Calculated properties

compound, symmetry, case, method, remark, minimum optical phonon frequency ω_min at the Γ point (imaginary modes negative) [cm^-1]
AuZn, Fd-3m, on the lattice of LiZn, DFT-PBEsol, -, 151.4
Cu2InGaO4, P-3m1, +1.2% uniaxial strain along [1-100], MACE-MPA-0 (machine-learned potential), -, 42.35
RuNi3Si4, Pm, -, GFN1-xTB (tight binding), -, 82.47
InBPSb, R3m, -, DFT-PBE, -, 65.45
Li4Br3Cl, Pm-3m, -, PET-MAD-S 1.6 (machine-learned potential), -, -87.43
HfVO4, R-3m, -, PET-OMat-S (machine-learned potential), -, 131.6
cubic V3Si, -, on the lattice of V3Ge, DFT-PBEsol, -, 86.14
ZnSiO3, Pnma, -, rigid-ion Morse (force field), -, 105.6
ZrS3, P21/m, +2% biaxial strain in the (001) plane, GFN1-xTB (tight binding), doubtful: it relaxed to a cell whose proportions differ from the given one's by over 8%, 77.97
AgInPCl, P3m1, +4.5% biaxial strain in the (10-10) plane, PET-OMAD-S+D3(BJ) (machine-learned potential), -, 28.46
CdHgSTe, R3m, -, DFT (r2SCAN), -, 20.83
trigonal Te, P3221, +1.2% uniaxial strain along [0001], r²SCAN+rVV10, -, 86.82
SrAgAs, P63/mmc, +2.4% uniaxial strain along [1-100], DFT-PBE, "doubtful: differences from other cells or methods may come from unequal k-meshes, smearings or other settings", 46.74
Ta2Nb3VN6, P3m1, -, PET-MAD-S 1.6 (machine-learned potential), -, 79.19
Mg2SnSiO6, R3, on the lattice of Mg2GeSiO6, MACE-MPA-0 (machine-learned potential), -, 205.6
InScO3, R32, -, SevenNet-l3i5 (machine-learned potential), -, 148.5